First-principles data

## Cs₂Ce₂MgSe₆ (C2/m)
r2SCAN+rVV10 results
number of 5p electrons per cesium atom in filled states: 6.0
occupied Cs 5p band center relative to the valence band maximum: -7.78 eV
number of 5d electrons per cerium atom in filled states: 2.1
number of 4f electrons per cerium atom in filled states: 1.0
occupied Ce 4f band center relative to the valence band maximum: -0.36 eV
number of 4p electrons per selenium atom in filled states: 4.7

## Ba₂MgAlSi₂ (Ibam)
DFT (r2SCAN) results
number of 5p electrons per barium atom in filled states: 6.0
E_F-referenced center of mass of the occupied Ba 5p partial DOS: -14.39 eV
number of 3p electrons per aluminum atom in filled states: 2.2
E_F-referenced center of mass of the occupied Al 3p partial DOS: -4.67 eV
number of 3p electrons per silicon atom in filled states: 3.9
E_F-referenced center of mass of the occupied Si 3p partial DOS: -2.60 eV

## K₂EuP₄O₁₂ (I4̄)
DFT (r2SCAN) results
number of 3p electrons per phosphorus atom in filled states: 0.8
occupied P 3p band center relative to the valence band maximum: -9.38 eV
number of 2p electrons per oxygen atom in filled states: 4.6
occupied O 2p band center relative to the valence band maximum: -7.72 eV

## Rb₃CePu₂O₉ (Cm)
r2SCAN+U results
number of 6d electrons per plutonium atom in filled states: 1.6
occupied Pu 6d band center relative to the valence band maximum: -3.35 eV
number of 5f electrons per plutonium atom in filled states: 4.8
occupied Pu 5f band center relative to the valence band maximum: -1.78 eV
number of 2p electrons per oxygen atom in filled states: 4.6
occupied O 2p band center relative to the valence band maximum: -2.32 eV

## NaSc(HPO₄)₂ (Cc)
DFT (r2SCAN) results
number of 2p electrons per oxygen atom in filled states: 5.0
occupied O 2p band center relative to the valence band maximum: -2.65 eV

## Fe₄Co₂SnSi (P4̄m2)
DFT (r2SCAN) results
number of 3d electrons per iron atom in filled states: 6.8
E_F-referenced center of mass of the occupied Fe 3d partial DOS: -2.59 eV
number of 3d electrons per cobalt atom in filled states: 8.0
E_F-referenced center of mass of the occupied Co 3d partial DOS: -2.27 eV
number of 5s electrons per tin atom in filled states: 1.4
E_F-referenced center of mass of the occupied Sn 5s partial DOS: -9.11 eV

## CoIrSb2 (P-3m1)
DFT (r2SCAN) results
number of 5p electrons per antimony atom in filled states: 3.3
E_F-referenced center of mass of the occupied Sb 5p partial DOS: -4.27 eV

## YZnGa (P6̄m2)
DFT (r2SCAN) results
number of 4p electrons per gallium atom in filled states: 2.9
E_F-referenced center of mass of the occupied Ga 4p partial DOS: -2.32 eV

## ZrGeF6 (Fm-3m)
DFT (r2SCAN) results
number of 2p electrons per fluorine atom in filled states: 5.6
occupied F 2p band center relative to the valence band maximum: -3.74 eV

## Ba₂TiIrO₆ (Fm3̄m)
DFT (r2SCAN) results
number of 2p electrons per oxygen atom in filled states: 5.1
E_F-referenced center of mass of the occupied O 2p partial DOS: -3.77 eV

## cobalt disulfide (CoS₂) (C2/m)
DFT (r2SCAN) results
number of 3d electrons per cobalt atom in filled states: 7.7
E_F-referenced center of mass of the occupied Co 3d partial DOS: -2.50 eV
number of 3p electrons per sulfur atom in filled states: 4.3
E_F-referenced center of mass of the occupied S 3p partial DOS: -4.71 eV

## BaRhGa (P2₁3)
DFT (r2SCAN) results
number of 4p electrons per gallium atom in filled states: 2.3
E_F-referenced center of mass of the occupied Ga 4p partial DOS: -2.22 eV

## SrAgSi₃ (I4mm)
DFT (r2SCAN) results
number of 4d electrons per silver atom in filled states: 9.7
E_F-referenced center of mass of the occupied Ag 4d partial DOS: -5.92 eV
number of 3p electrons per silicon atom in filled states: 3.0
E_F-referenced center of mass of the occupied Si 3p partial DOS: -3.69 eV

## Rh2TeSeBr2 (Cm)
r2SCAN+rVV10 results
number of 4d electrons per rhodium atom in filled states: 8.1
occupied Rh 4d band center relative to the valence band maximum: -2.30 eV
number of 5s electrons per tellurium atom in filled states: 1.8
occupied Te 5s band center relative to the valence band maximum: -11.48 eV
number of 5p electrons per tellurium atom in filled states: 3.8
occupied Te 5p band center relative to the valence band maximum: -3.21 eV

## MnRhPdZn (F4̄3m)
DFT (r2SCAN) results
number of 3d electrons per zinc atom in filled states: 10
E_F-referenced center of mass of the occupied Zn 3d partial DOS: -7.05 eV

## CaLa₂Ag₆ (P6/mmm)
DFT (r2SCAN) results
number of 5d electrons per lanthanum atom in filled states: 2.3
E_F-referenced center of mass of the occupied La 5d partial DOS: -2.07 eV
number of 4f electrons per lanthanum atom in filled states: 0.1
E_F-referenced center of mass of the occupied La 4f partial DOS: -1.94 eV
number of 4d electrons per silver atom in filled states: 9.8
E_F-referenced center of mass of the occupied Ag 4d partial DOS: -5.04 eV